Al3Ga2Mg2 (010) surface (space group C2/m), 10.1-Å-thick slab by LDA (remark: doubtful: it includes the strain energy of another functional's geometry) -> surface energy σ 1.03 J/m^2
Ag2GeMgS4 (space group Pmn2_1), Sb_Ge, site fraction 1/4 by PBEsol -> substitution energy E_sub 1.48 eV